First-principles data

tetragonal NaMg₄PAs₂ (P4/mmm)
functional: PBEsol
remark: doubtful
hole effective mass m_h* harmonically averaged over directions: 0.449 m₀

Cu2HgSiS4 (I-42m), at 6 GPa
functional: r2SCAN
hole effective mass m_h* harmonically averaged over directions: 0.562 m₀